Simulation summary

crystal & symmetry & system & functional & remark & ΔE relative to the C2/m ordered structure (48% unlike pairs) [meV/atom] \\
\hline
Y3Sc4N7 & Cm & - & HSE06 & doubtful: it includes the strain energy of another functional's geometry & 3.054 \\
Ti5Nb2N7 & C2/m & C2/m order with 38% unlike pairs & PET-OMat-S (machine-learned potential) & - & -1.193 \\